First-principles data

When a two-dimensional crystal of ordered Hf0.25Zr0.25Ti0.5Se2 is calculated with SCAN (remark: doubtful: it includes the strain energy of another functional's geometry), the energy of mixing from HfTiSe4 and ZrTiSe4 as such sheets is 0.269 meV/atom.